First-principles data

α-cristobalite SiO2(101) surface with 4.9 single silanol groups per nm², band of the twist of CH2 bonded to C and Mo (mixed with the rock of CH3 bonded to C; one mode per cell) at the reacting site after the step O-MoCl4* + BEt3 → O-MoEtCl3* + BEt2Cl (earlier: MoCl5 binds at O-H and loses Cl as HCl), cell area 1.6 nm²; GGA-PBEsol (remark: not checked against measurements; the product may have lower forms); out-of-plane IR intensity per cell 0.4 km/mol
otherwise H-covered Si(110), band of the antisymmetric deformation of SiH3 bonded to Si (2 modes per cell) at the reacting site after the step Si2H6(g) → Si2H5* + H* (at two bonded surface atoms (bare Si and bare Ge)), 1.3 nm² cell; rev-vdW-DF2 (remark: not checked against measurements; the product may have lower forms); out-of-plane IR intensity per cell 50 km/mol
β-phase Si3N4 (0001) surface with areal densities of 6.0 NH2/nm² and 6.0 NH/nm², band of the Si-N stretch of NH bonded to Hf and Si (one mode per cell) at the reacting site after the step N-H* + Hf(MeCp)2Me(OMe) → N-Hf(MeCp)2(OMe)* + CH4, cell area 1.5 nm²; r²SCAN+rVV10 (remark: not checked against measurements; the product may have lower forms); out-of-plane IR intensity per cell 160 km/mol